Simulation summary

bare Pt(111), one impact of a neutral 4 eV Xe atom, incident at 45° from the normal, on a line that passes 1.09 Å from Pt at the top and 1.00 Å from Pt at the top, slab at 0 K, at the moment of the greatest force on the projectile / r2SCAN (remark: not checked against measurements; one trajectory, not a mean) / potential energy (relative to the slab at rest and the projectile far away): 1.82 eV
(100)-oriented Si slab with a 2×1 reconstruction and every dimer atom singly terminated by F, one impact of a neutral 5 eV Cl atom, incident along the normal, on a line that passes 1.31 Å from Si 2.5 Å below the top and 0.63 Å from Si 3.9 Å below the top, slab at 0 K, at the moment of the greatest force on the projectile / r2SCAN (remark: not checked against measurements; one trajectory, not a mean) / potential energy (relative to the slab at rest and the projectile far away): 2.36 eV
rearranged form of amorphous SiO2 with F, one impact of a neutral 5 eV H atom, incident along the normal, on a line that passes 0.56 Å from F 1.4 Å below the top and 0.92 Å from Si 2.3 Å below the top, slab at 0 K, at the moment of the greatest force on the projectile / RPBE on r²SCAN geometries (remark: not checked against measurements; one trajectory, not a mean; a learned potential made the glass) / potential energy (relative to the slab at rest and the projectile far away): 3.78 eV
clean (100) surface of tungsten, one impact of a neutral 15 eV He atom, incident along the normal, on a line that passes 1.16 Å from W at the top and 1.63 Å from W at the top, slab at 0 K, at the moment of the greatest force on the projectile / r²SCAN+rVV10 on r²SCAN geometries (remark: not checked against measurements; one trajectory, not a mean) / potential energy (relative to the slab at rest and the projectile far away): 11.63 eV
fluorinated monoclinic HfO2(-111) with 18.3 × 10¹⁴ F atoms/cm², one impact of a neutral 15 eV Ar atom, incident along the normal, aimed at a point 0.1 Å from the highest Hf atom, on a line that passes 0.54 Å from F 1.8 Å above the top and 0.10 Å from Hf at the top, slab at 0 K, at the moment of the greatest force on the projectile / RPBE on r²SCAN geometries (remark: not checked against measurements; one trajectory, not a mean) / potential energy (relative to the slab at rest and the projectile far away): 5.81 eV
clean (111) surface of copper, one impact of a neutral 50 eV Ar atom, incident along the normal, aimed at a point 0.1 Å from the middle of the widest gap between the top atoms, on a line that passes 1.36 Å from Cu at the top and 1.47 Å from Cu at the top, slab at 0 K, at the moment of the greatest force on the projectile / RPBE on r²SCAN geometries (remark: not checked against measurements; one trajectory, not a mean) / potential energy (relative to the slab at rest and the projectile far away): 19.61 eV
graphite(0001), one impact of a neutral 5 eV Ar atom, incident at 60° from the normal, on a line that passes 1.42 Å from C at the top and 1.17 Å from C at the top, slab at 0 K, at the moment of the greatest force on the projectile / RPBE on r²SCAN geometries (remark: not checked against measurements; one trajectory, not a mean) / potential energy (relative to the slab at rest and the projectile far away): 1.17 eV